Calculated properties

Q: What does RPBE with the computational hydrogen electrode give for a surface layer of Ir3Pt on the (0001) face of ruthenium?
A: The overpotential η of oxygen reduction is 0.949 V and the overpotential for HER is 0.13 V.

Task: estimate the r2SCAN result for Nb-doped MoTe2 (10^20.32 cm⁻³) grown at 800 °C with an anion share of 0.85.
Answer: log10 of the hole concentration in cm⁻³ 20.32, acceptor binding energy 0.0649 eV, log10 of the solid solubility limit in atoms/cm³ 20.71 and supersaturation in energy terms -0.171 eV